Computed values

V_Al (q = 0) in In2GaAlSb4 (space group P1, triclinic) (pure-element reservoirs, 32-atom supercell) was studied in r2SCAN+D3(BJ)-ATM (remark: doubtful: it includes the strain energy of another functional's geometry), where its formation energy E_f equals 2.8 eV.